compound & case & theory & remark & quadrupole coupling C_Q of ⁶⁷Zn [MHz] & field-gradient asymmetry η \\
\hline
amorphous GaZnO_x (Ga/Zn = 1/5) & Zn atom (bonded to 4 O; 2.99 Å from the defect) at interstitial H (charge -1; as H on metal; nearest metals Zn at 1.6 Å, Zn at 1.7 Å, Zn at 2.4 Å, Zn at 2.4 Å and Zn at 3.0 Å) & DFT (r2SCAN) & such values missed their lab check; a learned potential made the glass; usually not the lowest form at this charge & 27.1 & 0.37 \\